Calculated properties

According to r2SCAN + T-matrix and Boltzmann transport, interstitial P in MgO (space group Fm-3m) (charge -1, no free-carrier scattering, 1e20 defects/cm³, 300 K, relaxation-time approximation) (remark: this method missed its lab check on dopants that give free carriers; the defect's scattering is probably a little low) has a phonon frequency at 50% cumulative lattice thermal conductivity of 5.9 THz and a phonon mean free path at 50% cumulative thermal conductivity of 22 nm.
At the DD-r2SCAN level, the point defect Nb(Cd) in cadmium telluride (net magnetization 1 μB (q = +2), 2 μB (q = +1)) shows a generalised configuration coordinate offset ΔQ between the +2 and +1 charge states of 2.98 amu^½ Å and a largest atomic displacement between the +2 and +1 charge states of 0.08 Å.
At the DD-r2SCAN level, N(i)–In(Ga) in gallium nitride (net magnetization 1 μB (q = 0), 0 μB (q = -1)) (remark: the pair isn't bound at some charges; such values missed their lab check) shows a photoluminescence linewidth at 0 K for recombination of a valence-band hole with the defect in charge state -1 of 0.44 eV.
According to DD-PBE0 on HSE06 geometries, O(i)–Ti(Si) in 4H-silicon carbide (space group P6_3mc, No. 186) (4H polytype, charge -1, spin 1/2, on the quasi-cubic site of Si, about Cs symmetry, nucleus: Ti with 1 O at 1.95 Å and 4 C at 2.03 to 2.08 Å, part of the defect and with the most spin) (remark: not checked against measurements; this charge is never the stable one; sensitive to the k-mesh) has a ⁴⁷Ti QCC of 37.8 MHz.
At the HSE06 hybrid DFT level, a Hf atom (bonded to 5 O at 2.09 to 2.49 Å and 2 N at 2.18 to 2.19 Å; 0.1 Å into the amorphous SiO2 from the SiO2/HfO2 interface nearest the channel's upper face) in a stack of HfO2/SiO2/Si(001) structure with nitridation of the SiO2 layer (remark: one small model of the interface) shows a ground-state intrinsic atomic orbital (IAO) charge on the hafnium atom of 1.59 e.
According to rev-vdW-DF2, Ti_3 cluster on monolayer MoSe2 (lowest-energy isomer identified, without surface reaction) (remark: the same calculation in r2SCAN+rVV10 missed its lab check; rests on an intact structure that is metastable against reacting with the surface) has a cluster binding energy per atom vs. separated adatoms on the surface (positive = bound) of 1.37 eV, an adatom detachment energy (one atom, final state an isolated adatom) of 2.89 eV, an E/atom above the bulk metal of 1.83 eV and a mean adsorption energy per atom relative to free atoms (positive = exothermic) of 3.55 eV.
According to RPBE//rev-vdW-DF2, the reaction 22 HfSi(s) + Hf(N(CH3)2)4(g) → 11 HfSi2(s) + 8 HfC(s) + 4 HfN(s) + 12 H2(g) (remark: this method missed its lab check, putting depositions too far uphill) has a ΔE_elec of reaction of -3.01 eV, a ΔG_rxn (200 °C, each gas at 1 bar) of -11.66 eV, a ΔG_rxn (300 °C, each gas at 1 bar) of -12.85 eV and a ΔG_rxn (400 °C, each gas at 1 bar) of -14.09 eV.
At the HSE06 on r2SCAN geometries level, an In atom (bonded to 5 O; 3.95 Å from the defect) at an O vacancy holding two H (charge +2; as one H on metal and a hydroxyl; the missing O was bonded to 2 In and 2 Zn; nearest metals In at 2.1 Å, Zn at 2.1 Å, Zn at 2.4 Å, In at 2.8 Å and Zn at 3.0 Å) in amorphous In-Zn mixed oxide with a molar In-to-Zn ratio of 1:2 (remark: such values missed their lab check, which had only other elements; a learned potential made the glass) shows a ¹¹⁵In quadrupole coupling C_Q (eQV_zz/h) of -254 MHz.
According to r2SCAN with semicore states, a Zn atom (bonded to 4 O at 1.90 to 2.02 Å) (the higher in coupling of 2 such) in amorphous In-Zn mixed oxide with a molar In-to-Zn ratio of 2:1 (defect-free, melt-quenched sample 8) (remark: such values missed their lab check; a learned potential made the glass) has a ⁶⁷Zn quadrupole coupling constant (C_Q) of 20.6 MHz.
According to ωB97M-V/SMD//B3LYP-D4, the aqueous cleavage of the Si-Si bond of SiF3-SiH3 (a cluster model of silicon) by HF with H3O⁺ (3 further explicit waters, etchant at 1 mol/L, its parts already together, associative path) (remark: this method missed its lab check) has a G(reactant complex) − G(separated reactants) at 25 °C of 28.5 kJ mol⁻¹, a Gibbs free energy of the first transition state (Si-F bond formation and H transfer) relative to the separated reactants at 25 °C of 36.7 kJ mol⁻¹, a free energy of the adduct intermediate relative to the isolated reactants at 25 °C of 34.8 kJ mol⁻¹, a Gibbs free energy of TS2 (Si–Si cleavage and H transfer) relative to the separated reactants at 25 °C of 135.5 kJ mol⁻¹ and a free energy of the product complex with respect to the isolated reactants at 25 °C of -86.3 kJ mol⁻¹.
At the r2SCAN ΔSCF level, an O atom (neighbours Ga at 1.85 Å (which has 4 O), Ga at 1.87 Å (3 O), Zn at 1.93 Å (4 O); 2.94 Å from the defect) at an O vacancy holding one H (charge -1; as H on metal; the missing O was bonded to 3 Ga; nearest metals Ga at 1.7 Å, Ga at 1.8 Å, Ga at 2.2 Å, Zn at 2.9 Å and Ga at 3.1 Å) in amorphous Ga-Zn mixed oxide with a molar Ga-to-Zn ratio of 2:1 (remark: not checked against measurements; a learned potential made the glass; metals trap two of the electrons; without the cell's charged background, about 0.2 eV higher per unit of positive charge) shows an O 1s core-level shift (CLS) from the mean O binding energy in the pristine film of -0.51 eV.
According to r2SCAN ΔSCF, an O atom (bonded to 1 Hf at 1.98 Å and 3 Ta at 2.06 to 2.49 Å; 1.1 Å from the defect's centre; 1.2 Å outside the electrode's outer plane) at an N vacancy (0.3 Å outside the electrode's outer plane) in a stack of TaN(001)/a-HfO2/TaN(001) MIM structure with 4.8 added oxygen atoms per nm² (remark: atoms' shifts narrowly missed their lab check; one small model of the interface; the stack has a lower, rebuilt form; includes a wider rearrangement of the stack; atoms move off their sites; the oxide's binding energies are probably too high) has an O 1s CEBE (zero at EF, scale calibrated to one measured line) of 531.30 eV.
According to LAK on r2SCAN geometries, InGaZnO4 (R3m) with S on 2.78% of the O sites (1.4×10²¹ cm⁻³) (crystal with Ga and Zn in separate layers, periodic array of neutral dopants, site beside 1 Ga and 3 Zn, at the undoped r2SCAN lattice, site symmetry m, no spin-orbit coupling) (remark: not checked against measurements; another form is close in energy, and other methods may prefer it) has a number of free carriers per dopant atom in the host bands of 0.00.
At the optB88-vdW//rev-vdW-DF2 level, the dissociation of adsorbed N2O into adsorbed N2 and O on CH2CHCH2-precovered Mo(110) (2.7 CH2CHCH2 per nm²) (surface cell area 1.12 nm²) (remark: the same calculation in rev-vdW-DF2 missed its lab check on clean surfaces' barriers) shows a reverse activation barrier from the separately adsorbed products of 3.04 eV and an energy of the activated complex relative to the reactant in the gas phase of -3.24 eV.
According to HSE06 on r2SCAN+rVV10 geometries, Pca2₁ HfO2 with 6.25% Tm on cation sites, compensated by vacancies on 1.56% of O sites (zero pressure, single Hf30Tm2O63 SQS realization, uniform (no nucleation or domain walls) switching via Pbcm with through-plane O displacement past the cations) (remark: 4f levels left out) has a computed bandgap energy (at the transition state) of 4.74 eV.
According to HSE06 ΔSCF on r2SCAN geometries, an O atom (neighbours Ga at 1.85 Å (which has 4 O), Ga at 1.89 Å (4 O), Ga at 1.98 Å (3 O); 3.07 Å from the defect) at an O vacancy (charge 0; the missing O was bonded to 1 Ga and 3 Zn; nearest metals Zn at 1.6 Å, Ga at 1.6 Å, Zn at 1.8 Å, Ga at 3.0 Å and Zn at 3.0 Å) in amorphous Ga-Zn mixed oxide with a molar Ga-to-Zn ratio of 1:1 (remark: not checked against measurements; a learned potential made the glass) has an O 1s core-level shift (CLS) from the mean O binding energy in the pristine film of 0.38 eV.
According to r2SCAN+rVV10, one S atom on free-standing monolayer 1H-MoS2 with two S vacancies, one in each face and as close as they can be (remark: r2SCAN+rVV10 missed the one such barrier measured; bonds of the sheet break open; only between two bound sites, not for getting free; assumes that the spin changes freely; leaving the opening costs more; changing places with one of the sheet's atoms may be far easier) has a barrier to cross the sheet from the site where it first adsorbs of 2.63 eV.
At the r2SCAN+rVV10 level, the reaction La* + 3 Cl* + HCOOH(g) → La vacancy + LaCl2(HCOO)(g) + HCl(g) at a top La atom (originally bonded to 8 Cl) on LaCl3(10-10) (1.96 nm² cell) (remark: this method missed its lab check on which materials etch) shows an overall ΔE per removed atom of 4.70 eV.
According to optB88-vdW//rev-vdW-DF2, the reaction CH3CH(CH3)OH* → CH3CH(CH2)OH* + H* on Ir(111) precovered with 1.9 hfac per nm² (1.61 nm² cell, hfac: hexafluoroacetylacetonate) (remark: the same calculation in rev-vdW-DF2 missed its lab check on clean surfaces' barriers; any barrier to entering the layer is left out) has an energy of the activated complex relative to the reactant in the gas phase of -0.39 eV.
At the r2SCAN with half a core hole level, an O atom (neighbours Ga at 1.80 Å (which has 4 O), Zn at 2.08 Å (4 O), In at 2.12 Å (5 O)) in In-Ga-Zn oxide (amorphous, 4:2:3 metal atomic ratio) (quenched structure 6, no defects, broadening of 1 eV, energy axis shifted so the ZnO peak matches experiment) (remark: not checked against measurements; a learned potential made the glass) shows an oxygen K-edge photoabsorption cross section at peak 1 of 3 of 1.16 Mb, a σ_peak (O K-edge, 2nd of 3 peaks) of 1.11 Mb and a peak absorption cross section σ_peak at the oxygen K edge (3rd peak out of 3) of 0.47 Mb.
At the DD-PBE0 on HSE06 geometries level, Ti(Hf)–Sc(Hf) in monoclinic hafnia (space group P2_1/c, No. 14) (charge 0, spin 1/2, about C1 symmetry, nucleus: Sc with 7 O at 2.12 to 2.32 Å, part of the defect, 2.19 Å from the atom with the most spin) (remark: a lower, rearranged state exists) shows an integrated spin magnetization in the atom's Voronoi volume of -0.008 electrons.
According to PBEsol on HSE06 geometries, S on Si's site in zinc-blende SiGe (space group F-43m) (an ordered alloy, charge +1, spin 1/2, about Td symmetry, nucleus: Ge with 3 Si at 2.39 Å and 1 S at 2.51 Å, with the most spin, mean of 4 alike) (remark: the isotropic part lacks core polarization) has an isotropic ⁷³Ge hyperfine constant of -13.5 MHz and a ⁷³Ge axial hyperfine parameter b (defined by A∥ = a + 2b) of -5.13 MHz.
At the r2SCAN meta-GGA level, Mg at the Σ9 (114)[1-10] symmetric tilt grain boundary in fcc Cu (solute in place of Cu, solute density per area 0.92 nm⁻²) (remark: a lower structure may exist) shows a shortest magnesium-copper distance of 2.61 Å, a net Bader charge of the Mg solute atom of 1.60 e and an expansion normal to the boundary relative to the clean boundary of 0.04 Å.
At the PBE0-D3(BJ)//ωB97X-D3(BJ) (ωB97X-V for some structures) level, the encounter complex of Ru(C6H6) and PH3 en route to the oxidative-addition product RuH(C6H6)(PH2) in the gas phase (triplet multiplicity) (remark: not checked against measurements) shows a ΔH(298 K) relative to separated reactants of -155.5 kJ mol⁻¹.
At the r2SCAN+rVV10 level, HfO2 (polar orthorhombic, No. 29) doped with Sc and Mo on 12.5% and 6.25% of the cation sites respectively (mechanically free, single SQS configuration Hf26Sc4Mo2O64, uniform polarization flip, spacer layers turn polar and polar layers turn into spacers) (remark: not checked against measurements; another path to the same state is lower) shows a ferroelectric switching energy barrier of 58.8 meV per formula unit.
According to r2SCAN+rVV10, a freestanding (101)-oriented tetragonal Hf0.5Zr0.5O2 (P42/nmc) thin film with a thickness of 8 cation layers (4 O replaced (2 F for each) per 45 Å² surface cell per side, layer-by-layer Hf/Zr ordering, indices of the 3.6 × 3.6 × 5.2 Å bulk cell) (remark: not checked against measurements; it may have no barrier to the lower form; only metastable; the k-mesh can miss a band edge) has an electron affinity of the surface with the higher vacuum level of 4.01 eV, an electron affinity relative to the lower of the film's two vacuum levels of 3.91 eV and a computed bandgap energy (counting any surface states) of 4.34 eV.
At the HSE06 hybrid DFT level, indium interstitial close to the amorphous HfO2/amorphous In3GaZn2O8 interface (2.3 Å into the amorphous In3GaZn2O8 from interface 1, bonded to 5 O at charge +3, bonded to 1 In + 4 O at charge +1) (remark: one site in one model) shows a net spin moment of the cell at charge +3 of 0.00 μB, a shortest bond length of the In atom, to O, charge state +3 of 2.053 Å and a Q(In) from IAO analysis, charge state +3 of 1.19 e.
According to RPBE on r2SCAN geometries, vanadium diffusing interstitially in titanium disilicide (space group Fddd, No. 70) (lattice constants ordered as a < b < c) (remark: not checked against measurements) has a 3D migration barrier of 0.61 eV and a dissolution energy of V at the rate-limiting saddle point (reference: bulk vanadium) of 3.12 eV.
According to r2SCAN+rVV10, a free-standing (111) film of 6 cation layers cut from polar orthorhombic (Pca21) Hf0.5Zr0.5O2 (polar axis c, Hf and Zr in alternate planes, 1×2 cell, with 2 × (OH⁻ added on the positive face and H⁺ added on the negative face), doped with 1 Si for Hf per 91 Å² cell, dopants in the middle layers) (remark: not checked against measurements) has a Si solution energy E_sol (α-cristobalite as source, monoclinic HfO2 as by-product) of 2.238 eV per Si.
At the RPBE//rev-vdW-DF2 level, the elementary step SiH3N(C(CH3)(NCH3))(CH3)* → SiH2N(C(CH3)(NCH3))(CH3)* + H* on CoSi2(110) with mixed Co/Si termination (remark: it probably has a faster way to split) shows an energy of the activated complex relative to the reactant in the gas phase of 0.81 eV.
According to ωB97X-D3(BJ), the transition state of the gas-phase ligand exchange BBr3 + Al(N(CH3)2)3 → BBr2N(CH3)2 + Al(N(CH3)2)2Br (spin multiplicity 1, reaction step 2/2) has a d(B–Br) for the bond broken by the reaction of 2.51 Å, a Mayer bond order of the reaction's scissile B–Br bond of 0.40, a d(Al–N) for the bond broken by the reaction of 2.05 Å, a Mayer bond order of the reaction's scissile Al–N bond of 0.52, a B-N bond distance (bond that forms during the reaction) of 1.51 Å and a Mayer bond order of the new B–N bond made by the reaction of 1.04.
According to r2SCAN+rVV10 on rev-vdW-DF2 geometries, an ordered monolayer of the phosphonic acid C18H39O3P (R-PO(OH)2 → RPO3H* + H*, R = octadecyl, H* on a surface anion) on clean monoclinic ZrO2(001) (remark: not checked against measurements; the surface may rebuild to a lower form; a small difference, which magnifies errors; at one density or more, includes a rearrangement of the surface; at one density or more, protons moved, so the layer isn't quite the equation's product) has a reaction energy ΔEr per molecule inserted into the monolayer (from 2.48 to 3.73 molecules/nm², negative if downhill) of -4.3 eV.